Simulation summary

Q: What does ωB97M-V//ωB97X-D3(BJ) give for the gas-phase dissociation Mo(EtCp)(CO)2 → Mo(EtCp)(CO) + CO (remark: not checked against measurements)?
A: The bond strength (BDE, 0 K) is 1.95 eV.

Q: What does HSE06-D3(BJ)//r2SCAN+rVV10 give for the reaction BH3(g) → BH2* + H* (dissociative adsorption; BH2 goes to the Ge atom and H to the Si atom) at the two atoms of one dimer (bare Si and bare Ge) on clean Si(001) 2×1 (2.36 nm² cell) (remark: not checked against measurements; other bonds change too)?
A: The reaction energy from separated reactants to product is -1.89 eV.

Task: estimate the r2SCAN-D4//ωB97X-D3(BJ) result for the gas-phase ion-pair formation e⁻ + SnH3Et → SnH2Et⁺ + H⁻ + e⁻ (remark: not checked against measurements).
Answer: reaction threshold energy from thermochemistry at 0 K 9.52 eV

Q: What does ωB97X-D3(BJ) give for gaseous Hf(CH2SiH2CH2SiH2CH3)(CH3)Cp2?
A: The molecular dipole moment is 1.58 D.

Q: What does PBEsol give for the band of the bend of CH bonded to three Si (mixed with the antisymmetric Si-C stretch of CH bonded to three Si; 11 modes per cell) on 4H-SiC(000-1), with one H on each top C atom (1.0 nm² cell) (remark: not checked against measurements; rough, from few k-points)?
A: The IR band intensity per simulation cell (sum over both field directions parallel to the surface) is 3600 km/mol.

Q: What does RPBE on rescaled r2SCAN geometries give for a free-standing 0.98 nm diameter [110] nanowire of AlRu in #221 (24 atoms per repeat, as Al12Ru12) (remark: this method missed its lab check on elements' work functions)?
A: The work function is 4.28 eV.

Q: What does LDA give for polar o-Hf₀.₅Zr₀.₅O₂ co-doped on the cation sublattice with Y (12.5%) and W (6.25%) (stress-free, one quasi-random Hf13Zr13Y4W2O64 cell, single domain, axis 1 the long one and 3 along the polarization as counted from fluorite) (remark: not checked against measurements)?
A: The elastic stiffness coefficient c44 (Voigt notation) is 84 GPa, the elastic stiffness coefficient c55 (Voigt notation) is 83 GPa and the elastic stiffness coefficient c66 (Voigt notation) is 118 GPa.

Q: What does transition-state theory on r2SCAN+rVV10 (no better than guessing on published processes) give for the initial uptake of Hf(NO3)4 after the inhibitor (dimethylamino)trimethylsilane (100 Pa; a layer with a one-molecule gap in each cell wherever it stays) on pristine Cu(111) compared to a-SiO₂ with a surface OH density of 4.1 per nm² (precursor at 10 Pa) (remark: this method missed its lab check on sticking probabilities; first steps on ideal surfaces, not a film's selectivity; one patch of a glass that a learned potential made; the slab has a lower form; this approach missed its lab check on selectivity; uptake on Cu(111) may be too high; uptake on SiO2 may be too high)?
A: The log10 of the ratio of the uptake rate on Cu(111) to that on SiO₂ at 150 °C is 3.3 and the log10 of the ratio of the uptake rate on Cu(111) to that on SiO₂ at 250 °C is 2.9.

Task: estimate the PBEsol result for Mg/O co-substituted wurtzite AlN (8.33% of cation sites Mg, 8.33% of anion sites O) (stress-free, one quasi-random Al44Mg4N44O4 cell, uniform polarization reversal through the layered hexagonal structure) (remark: not checked against measurements).
Answer: energy barrier for polarization reversal 157.7 meV per formula unit and total energy change on polarization reversal with the dopant configuration frozen 0.7 meV per formula unit

Q: What does scalar-relativistic r2SCAN give for the O–Mo pair (neutral atoms, isolated) (lowest electronic state found, positive if the Mo end is positive)?
A: The dipole moment at a separation of 1 Å is -2.75 D, the dipole moment at a separation of 1.1 Å is -1.90 D, the dipole moment at a separation of 1.2 Å is -0.96 D, the dipole moment at a separation of 1.3 Å is -0.24 D, the dipole moment at a separation of 1.4 Å is 0.55 D and the dipole moment at a separation of 1.5 Å is 1.33 D.

Task: estimate the optB88-vdW//rev-vdW-DF2 result for the reaction SiH2Cl2* → SiH2Cl* + Cl* on Si-terminated C54-TiSi2(111) precovered with 3.7 N(CH3)2 per nm² (1.36 nm² cell) (remark: the same calculation in rev-vdW-DF2 missed its lab check on clean surfaces' barriers; an adsorbed state may be short-lived; it may split as it lands; the layer rearranges into a higher form than its reference, and a lower one may exist).
Answer: transition-state energy relative to the adsorbed reactant 1.05 eV

Task: estimate the HSE06 result for the Nb_Al defect in w-AlN (with the pure elements as reservoirs) (remark: a hybrid suits this metal reservoir poorly; not checked against measurements).
Answer: defect formation energy at mid-gap 3.10 eV, equilibrium charge state for a mid-gap Fermi level 1 e, charge-state +2 formation energy (EF at the VB maximum) -2.45 eV, charge-state +1 formation energy (EF at the VB maximum) 0.30 eV, charge-state 0 formation energy (EF at the VB maximum) 3.83 eV and charge-state -1 formation energy (EF at the VB maximum) 8.97 eV

Task: estimate the HSE06+rVV10 on r2SCAN+rVV10 geometries result for one cobalt atom on an unsupported, defect-free monolayer of InSe (remark: not checked against measurements).
Answer: permeation barrier across the sheet, referenced to the lowest-energy site 1.18 eV

Task: estimate the r²SCAN result for an In atom (bonded to 5 O at 1.99 to 2.30 Å) in amorphous In-Ga-Zn oxide (In:Ga:Zn = 5:1:3) (defect-free, quenched sample 3) (remark: such values missed their lab check, which had only other elements; a learned potential made the glass).
Answer: quadrupole coupling constant C_Q of ¹¹⁵In 163 MHz and asymmetry parameter η of the electric field gradient tensor 0.57

Task: estimate the rev-vdW-DF2 result for N2 adsorbed on Si-terminated Mo5Si3(110).
Answer: minimum bond length from adsorbed-species nitrogen to surface molybdenum 2.07 Å and intramolecular N–N bond length of the adsorbed species 1.12 Å

Task: estimate the r2SCAN molecular dynamics result for one impact of a neutral 25 eV Ar atom on monolayer of MoS2 (incident along the normal, on a line that passes 1.44 Å from S at the top and 1.89 Å from S at the top, slab at 0 K) (remark: not checked against measurements; one trajectory, not a mean).
Answer: no. of slab bonds still broken at the end 0.00